Simulation summary

Formula	Space group	Case	Functional	Remark	Result
amorphous Zn2SiO4	-	reaction Zn-O + HF → Zn-F + H-O of one molecule with one Zn-O bond, at one 2.09 Å bond picked as typical, with the attacked Zn bonded to 4 O, and the leaving O to 1 Si and 3 Zn at angles of 89°, 104° and 121° to the bond, before the molecule comes	r2SCAN+rVV10	a learned potential made the glass	Bader effective charge of the Zn being attacked 1.33 e; Bader charge on the leaving O atom -1.48 e
BN	F-43m	Mg on B's site next to O on N's site, charge 0	DFT (r2SCAN)	-	avg. Bader charge (3 B sites, 2.0 Å from defect center) 2.23 e; avg. Bader charge (3 N sites, 2.3 Å from defect center) -2.23 e; avg. Bader charge (5 N sites, 2.6 Å from defect center) -2.19 e; avg. Bader charge (3 N sites, 3.1 Å from defect center) -2.20 e